Ni1 Rh2 V1 [P4/mmm]
functional: r²SCAN
avg. Bader charge (V): 1.26 e
avg. Bader charge (Ni): -0.08 e
avg. Bader charge (Rh): -0.59 e

Tl3NpCl6 [P21/c]
functional: r2SCAN+rVV10
electron effective mass for density of states calculations: 11 mₑ
conduction band effective density of states Nc at 300 K: 8.6e+20 cm^-3
energy difference from the first conduction band to the next with the same spin: 0.00 eV
exchange splitting between the conduction band minima of the two spin channels: 0.29 eV
hole effective mass: 25 mₑ
DOS effective mass m*_DOS (holes): 9.0 mₑ

Zr2Zn2InAl [P-6m2]
functional: r²SCAN
unscreened Drude plasma frequency ħω_p: 2.97 eV
smallest eigenvalue of the unscreened plasma frequency tensor: 2.39 eV
lowest-energy plasmon: 14.93 eV
solar absorptance of an opaque sample: 49 %
light transmittance τv of a 10 nm layer: 28 %
spectral width of the hyperbolic regime: 0.00 eV

Pt1 Rh2 Ta2 [C2/m]
functional: r²SCAN
reflectivity (450 nm): 55 %
reflectivity (550 nm): 56 %
reflectivity (633 nm): 57 %
reflectivity (650 nm): 57 %